First-principles data

Compound; Space group; Case; Functional; Remark; Result
Ga(SO4)F; C2/c; electrons; r²SCAN + SOC; -; "thermopower at 600 K for a doping level of 1e+18 cm⁻³ -497 uV/K; thermopower at 600 K for a doping level of 1e+19 cm⁻³ -302 uV/K; thermopower at 600 K for a doping level of 1e+20 cm⁻³ -127 uV/K"
Cs₂CoSiO₄; Cmc2₁, orthorhombic; -; r²SCAN+U; -; "per-axis rms displacement of Cs atoms from equilibrium at 298 K 0.133 Å; per-axis rms displacement of Co atoms from equilibrium at 298 K 0.109 Å; per-axis rms displacement of Si atoms from equilibrium at 298 K 0.104 Å; per-axis rms displacement of O atoms from equilibrium at 298 K 0.131 Å"
PdS₂O₆F₂; P3̄, trigonal; -; r²SCAN+rVV10; -; cV(298 K) 0.595 J/(g K)
Sr2EuCu2GaO7; Ima2; -; r2SCAN meta-GGA; may be too low, without LO-TO splitting; phonon cut-off frequency ν_max 686 cm^-1